Calculations on an O atom (bonded to 3 In and 1 Zn; 3.08 Å from the defect) at an O vacancy holding one H (charge +1; as H on metal; the missing O was bonded to 3 In and 1 Zn; nearest metals In at 1.9 Å, In at 2.5 Å, Zn at 2.6 Å, In at 2.7 Å and In at 3.3 Å) in amorphous In-Ga-Zn-O (In:Ga:Zn = 2:1:1) with r²SCAN (remark: such values missed their lab check; a learned potential made the glass; includes a lasting rearrangement of the glass) yield a ¹⁷O NMR quadrupolar coupling parameter C_Q of 2.76 MHz and a quadrupole asymmetry parameter η of 0.66.
Calculations on the gas-phase reaction GeMe3(CF3) → GeMe3 + CF3 with a collision-limit estimate on r2SCAN-D4//PBE0-D3(BJ) (remark: not checked against measurements) yield a log10(k∞,max/s⁻¹) at 200 °C of -15.7, a log10(k∞,max/s⁻¹) at 300 °C of -9.6 and a log10(k∞,max/s⁻¹) at 400 °C of -5.3.
Calculations on trimethylaluminium adsorbed on methylated amorphous SiO2 with 2.8 Si-CH3/nm² and 1.4 OH/nm² (model of SiOCH) (1.45 nm² slab cell, gas phase at 10 Pa) with transition-state theory on r2SCAN+rVV10 (remark: not checked against measurements; one patch of a glass that a learned potential made; the slab may have a lower form) yield a common logarithm of the fraction of sites occupied by the intact molecule at equilibrium at 250 °C, disregarding reactions of -4.8.
Calculations on adsorbed CH2NH on Si-terminated NiSi2(111) with detailed balance with unit sticking on r2SCAN+rVV10//rev-vdW-DF2 (remark: the same calculation in rev-vdW-DF2 missed its lab check on binding energies) yield a log10 of the desorption rate constant in s⁻¹ at 200 °C of 1.4, a log10 of the desorption rate constant in s⁻¹ at 300 °C of 4.2 and a log10 of the desorption rate constant in s⁻¹ at 400 °C of 6.1.